DFT results

Task: estimate the r²SCAN+rVV10 result for the reaction OH* + HCOOH → O2CH* + H2O (surface group's replacement) on hydroxylated (0001) surface of hexagonal La2O3 with 10.0 OH groups per nm² (surface supercell of 1.20 nm²) (remark: not checked against measurements; no saddle was found; the product isn't quite the equation's).
Answer: activation barrier relative to the start of the reaction pathway 0.00 eV and E_a,overall incl. desorption (largest energy increase from any state to a later one) 0.41 eV

Q: What does RPBE//r²SCAN+rVV10 give for the etch step (*N)2(*NH)SiF + HF(g) + NH3(g) → (*N)(*NH)SiF2 + *NH + NH3(g) (HF breaking the Si-N back bond (to *N), with NH3 as the proton's relay) on amorphous Si3N4 surface terminated with 4.3 NH2 and 4.3 NH per nm² (cleavage of the 1.78 Å bond of the Si initially coordinated by F at 1.61 Å and N at 1.70, 1.78 and 1.82 Å, cell area 1.16 nm²) (remark: r2SCAN+rVV10 missed its lab check on barriers; a higher saddle may lie on the way; its edge-sharing tetrahedra may be unusually reactive; one patch of a glass that a learned potential made; one site of one small amorphous model; other bonds change too; the saddle covers only part of the step; the surface is metastable, as it has a lower form)?
A: The E_a from an intermediate is 2.53 eV, the transition-state energy minus the sum of the isolated reactant energies is 0.68 eV and the activation barrier in the backward direction from an intermediate is 1.90 eV.

Q: What does r²SCAN+rVV10 give for the etch step (*O)3Si(OSi(CH3)3) + HF(g) + H2O(g) → (*O)2SiF(OSi(CH3)3) + *OH + H2O(g) (HF breaking the Si-O back bond, with H2O as the proton's relay) on noncrystalline SiO2 with a mixed termination of Me3SiO (2.1 per nm²) and OH (2.1 per nm²) (scission of the 1.61 Å bond at the Si with starting Si-O bonds of 1.59, 1.61, 1.65 and 1.65 Å, in-plane cell area 1.45 nm²) (remark: this method missed its lab check on barriers; one patch of a glass that a learned potential made; one site of one small amorphous model; the saddle covers only part of the step)?
A: The activation barrier relative to the adsorbed reactants is 0.88 eV, the transition-state energy minus the sum of the isolated reactant energies is -0.32 eV and the ΔE‡_rev (adsorbed products → TS) is 0.42 eV.

Task: estimate the rev-vdW-DF2//r²SCAN+rVV10 result for the etch step (*Ge)2(*GeCl)SiCl + Cl(g) → (*Ge)(*GeCl)SiCl2 + *Ge• (Cl• breaking the Si-Ge back bond, from the Si side; Ge in place of three of the site's Si neighbours) on (2×1) Si(100) with Cl on every dimer atom, one each (cell area 1.18 nm²) (remark: r2SCAN+rVV10 missed its lab check on barriers; a structure isn't fully relaxed; its electronic state is in doubt; semilocal DFT tends to lower or remove radicals' barriers; the saddle covers only part of the step; the saddle may be that of another motion).
Answer: E_a from an intermediate 0.24 eV

Task: estimate the HSE06-D3(BJ)//r²SCAN+rVV10 result for the etch step (*Br)(*O)(*OH)2AlBr2 → the surface without it + AlBr3(g) (AlBr3 leaving; once the site has reacted with 3 HBr) on bare amorphous Al2O3 (at the Al that starts bonded to O at 1.86, O at 1.92, O at 1.96, Br at 2.42, Br at 2.60 and Br at 2.65 Å, whose 1.92 Å bond breaks, whose 1.86 Å bond breaks, whose 1.96 Å bond breaks, 1.11 nm² cell) (remark: not checked against measurements; one patch of a glass that a learned potential made; the products lie above the transition state; the saddle covers only part of the step; the saddle may be that of another motion).
Answer: energy barrier 1.10 eV and effective activation energy E_a,eff (largest rise from any state to any subsequent state, desorption included) 2.94 eV

Q: What does HSE06-D3(BJ)//r²SCAN+rVV10 give for the etch step (*Ge)GeF3 → *GeF + GeF2(g) (GeF2 leaving; once the site has reacted with 2 HF) on slab of Ge(111) whose top-layer atoms are each capped with one H (in-plane cell area of 1.25 nm²) (remark: r2SCAN+rVV10 missed its lab check on barriers)?
A: The energy barrier is 1.20 eV and the effective activation energy E_a,eff (largest rise from any state to any subsequent state, desorption included) is 1.20 eV.

Task: estimate the RPBE//r²SCAN+rVV10 result for the reaction AlMe2* → AlMe* + Me* (further dissociation; following AlMe3 → AlMe2* + Me*; the grafted Al is bonded to two O of the surface) on bare monoclinic HfO2(-111) (1.31 nm² cell) (remark: not checked against measurements).
Answer: activation energy 1.05 eV and E_a (reverse) 0.02 eV

Q: What does r²SCAN+rVV10 give for the etch step (*Ge)(*Si)SiF2 + H(g) → (*Ge)SiHF2 + *Si• (H• breaking the Si-Si back bond; once the site has reacted with 1 F2) on fluorine-passivated Si0.5Ge0.5(100)-2×1 surface with a single F bonded to every dimer atom (at a site with one Si that starts bonded to F at 1.59, F at 1.59, Si at 2.34 and Ge at 2.38 Å, whose 2.34 Å bond breaks, 1.22 nm² cell) (remark: this method missed its lab check on barriers; for an etchant aimed at that atom, though a free one may go elsewhere; no saddle was found; one random arrangement of the alloy; semilocal DFT tends to lower or remove radicals' barriers)?
A: The E_a from the start of the path is 0.00 eV.